Compound	Symmetry	Method	Remark	Excess enthalpy over a mechanical mixture of Cmc21 Ba2BiInS5 and Cmc21 Sr2BiInS5 [meV atom⁻¹]
monoclinic Ba3SrBi2In2S10	Cm	DFT-HSE06	doubtful: it includes the strain energy of another functional's geometry	0.502
orthorhombic BaSrBiInS5	Cmc21	DFT-HSE06	doubtful: it includes the strain energy of another functional's geometry	0.886